First-principles data

We ran PBEsol on NbScBa2O6 (space group Pmm2) and found that its computed direct band gap is 1.213 eV.